When B1 MgO(100)/tetragonal MgF2(100) is calculated with r2SCAN+rVV10, the work of separation is 1.04 J/m², the shortest distance across is 1.96 Å and the interface dipole is -0.682 eV.
When hexagonal BaAgP(10-12)/half-Heusler ZrCoBi(110) is calculated with r2SCAN+rVV10, the work of separation is 1.77 J/m², the shortest distance across is 2.25 Å and the interface dipole is -1.24 eV.
We ran r2SCAN+rVV10 on rhombohedral Pt3Te4(0001)/hexagonal AlN(10-10) (remark: this method failed a lab check: work of separation) and found that its work of separation is 0.667 J/m².
When Fm-3m Cu(110) on Fm-3m K2Te(110), fit 3 is calculated with r2SCAN+rVV10 (remark: this method failed a lab check: work of separation), the work of separation is 0.789 J/m².